Computed values

rhombohedral KHBr$_2$ [R$\bar{3}$m, rhombohedral] / HISS / bulk elastic modulus 10 GPa
Mn5Ni [Amm2] / r2SCAN / lattice parameter along the a axis 3.937 angstrom / b-axis lattice constant 2.449 angstrom / cell length c 12.91 angstrom / density ρ 8.891 g/cm3 / ⟨d$_{NN}$⟩ 2.414 angstrom / smallest first-neighbour distance of manganese 2.402 angstrom